Calculated properties

ωB97M-V//ωB97X-D3(BJ) run on gaseous CBr3I, name: tribromoiodomethane (remark: the ion is at best metastable) finished: change in the cation's energy on relaxing from the neutral's geometry (the cation is rearranged) = -0.26 eV
ωB97M-V//ωB97X-D3(BJ) run on gaseous HNSi, name: iminosilylene finished: change in the cation's energy on relaxing from the neutral's geometry = -0.27 eV
ωB97M-V//ωB97X-D3(BJ) run on gaseous MoO(OH), name: hydroxooxomolybdenum finished: change in the cation's energy on relaxing from the neutral's geometry = -0.14 eV, change in the anion's energy on relaxing from the neutral's geometry = -0.05 eV
ωB97M-V//ωB97X-D3(BJ) run on gaseous WF5(SH), name: pentafluoro(sulfanyl)tungsten finished: change in the cation's energy on relaxing from the neutral's geometry = -0.98 eV, change in the anion's energy on relaxing from the neutral's geometry = -0.47 eV
ωB97M-V//ωB97X-D3(BJ) run on gaseous IrFCl2, name: dichlorofluoroiridium (remark: a ground state's spin is unsure) finished: change in the cation's energy on relaxing from the neutral's geometry = -0.16 eV
ωB97M-V//ωB97X-D3(BJ) run on gaseous H2S, name: hydrogen sulfide finished: change in the cation's energy on relaxing from the neutral's geometry = -0.01 eV
ωB97M-V//ωB97X-D3(BJ) run on gaseous CF3O, name: trifluoromethoxy radical (remark: DFT may falsely share the charge between the ion's pieces) finished: change in the cation's energy on relaxing from the neutral's geometry (the cation is much stretched) = -0.92 eV
ωB97M-V//ωB97X-D3(BJ) run on gaseous Si(CF3)Cl3, name: trichloro(trifluoromethyl)silane finished: change in the cation's energy on relaxing from the neutral's geometry = -1.17 eV
ωB97M-V//ωB97X-D3(BJ) run on gaseous VOF3, name: trifluorooxovanadium finished: change in the cation's energy on relaxing from the neutral's geometry = -0.92 eV, change in the anion's energy on relaxing from the neutral's geometry = -0.84 eV
ωB97M-V//ωB97X-D3(BJ) run on gaseous ZrF4(OMe2), name: (dimethyl ether)tetrafluorozirconium finished: change in the cation's energy on relaxing from the neutral's geometry (the cation is in loosely held pieces) = -1.19 eV
ωB97M-V//ωB97X-D3(BJ) run on gaseous RuOF, name: fluorooxoruthenium (remark: a ground state's spin is unsure) finished: change in the cation's energy on relaxing from the neutral's geometry = -0.15 eV, change in the anion's energy on relaxing from the neutral's geometry = -0.08 eV
ωB97M-V//ωB97X-D3(BJ) run on gaseous AsH2(vinyl), name: vinylarsine finished: change in the cation's energy on relaxing from the neutral's geometry = -0.89 eV
ωB97M-V//ωB97X-D3(BJ) run on gaseous GeH(OMe)3, name: trimethoxygermane finished: change in the cation's energy on relaxing from the neutral's geometry = -0.69 eV
ωB97M-V//ωB97X-D3(BJ) run on gaseous CuF2, name: copper difluoride (remark: a ground state's spin is unsure) finished: change in the cation's energy on relaxing from the neutral's geometry = -0.03 eV
ωB97M-V//ωB97X-D3(BJ) run on gaseous Ta(OMe)5, name: pentamethoxotantalum finished: change in the cation's energy on relaxing from the neutral's geometry = -1.37 eV
ωB97M-V//ωB97X-D3(BJ) run on gaseous Ni(CO)3(thf), name: tricarbonyl(tetrahydrofuran)nickel finished: change in the cation's energy on relaxing from the neutral's geometry = -0.79 eV
ωB97M-V//ωB97X-D3(BJ) run on gaseous ZrF4(thf), name: tetrafluoro(tetrahydrofuran)zirconium finished: change in the cation's energy on relaxing from the neutral's geometry (the cation is in loosely held pieces) = -1.02 eV
ωB97M-V//ωB97X-D3(BJ) run on gaseous Ir(NMe2)2, name: bis(dimethylamido)iridium (remark: a ground state's spin is unsure; spin-contaminated) finished: change in the cation's energy on relaxing from the neutral's geometry = -0.37 eV
ωB97M-V//ωB97X-D3(BJ) run on gaseous CoFCl2, name: dichlorofluorocobalt finished: change in the cation's energy on relaxing from the neutral's geometry (the cation is rearranged) = -1.06 eV, change in the anion's energy on relaxing from the neutral's geometry = -0.39 eV
ωB97M-V//ωB97X-D3(BJ) run on gaseous WF4Cl2, name: dichlorotetrafluorotungsten finished: change in the cation's energy on relaxing from the neutral's geometry = -1.37 eV, change in the anion's energy on relaxing from the neutral's geometry = -0.33 eV
ωB97M-V//ωB97X-D3(BJ) run on gaseous GeH3Br, name: bromogermane finished: change in the cation's energy on relaxing from the neutral's geometry = -0.28 eV
ωB97M-V//ωB97X-D3(BJ) run on gaseous MgI2, name: magnesium diiodide finished: change in the cation's energy on relaxing from the neutral's geometry = -0.38 eV, change in the anion's energy on relaxing from the neutral's geometry = -0.68 eV
ωB97M-V//ωB97X-D3(BJ) run on gaseous HNO, name: nitroxyl finished: change in the cation's energy on relaxing from the neutral's geometry = -0.38 eV
ωB97M-V//ωB97X-D3(BJ) run on gaseous HfCl4(OMe2), name: tetrachloro(dimethyl ether)hafnium finished: change in the cation's energy on relaxing from the neutral's geometry = -1.13 eV, change in the anion's energy on relaxing from the neutral's geometry = -0.39 eV
ωB97M-V//ωB97X-D3(BJ) run on gaseous Ag(NH3), name: amminesilver finished: change in the cation's energy on relaxing from the neutral's geometry = -0.19 eV, change in the anion's energy on relaxing from the neutral's geometry (the anion is in loosely held pieces) = -0.62 eV
ωB97M-V//ωB97X-D3(BJ) run on gaseous NHBr2, name: dibromoamine finished: change in the cation's energy on relaxing from the neutral's geometry = -0.72 eV, change in the anion's energy on relaxing from the neutral's geometry (the anion is in loosely held pieces) = -1.64 eV
ωB97M-V//ωB97X-D3(BJ) run on gaseous Cu(acac)(SMe2), name: (acetylacetonato)(dimethyl sulfide)copper finished: change in the cation's energy on relaxing from the neutral's geometry = -0.60 eV
ωB97M-V//ωB97X-D3(BJ) run on gaseous GeH2(vinyl), name: dihydrido(vinyl)germanium finished: change in the cation's energy on relaxing from the neutral's geometry = -0.78 eV, change in the anion's energy on relaxing from the neutral's geometry = -0.58 eV
ωB97M-V//ωB97X-D3(BJ) run on gaseous PH2Br, name: bromophosphine finished: change in the cation's energy on relaxing from the neutral's geometry = -0.42 eV
ωB97M-V//ωB97X-D3(BJ) run on gaseous InMe(OEt), name: ethoxo(methyl)indium finished: change in the cation's energy on relaxing from the neutral's geometry = -1.10 eV, change in the anion's energy on relaxing from the neutral's geometry = -0.36 eV
ωB97M-V//ωB97X-D3(BJ) run on gaseous InH3(CO), name: carbonyltrihydridoindium finished: change in the cation's energy on relaxing from the neutral's geometry (the cation is in loosely held pieces) = -0.97 eV
ωB97M-V//ωB97X-D3(BJ) run on gaseous GaCl2(NMe3), name: dichloro(trimethylamine)gallium finished: change in the cation's energy on relaxing from the neutral's geometry = -1.30 eV, change in the anion's energy on relaxing from the neutral's geometry = -1.00 eV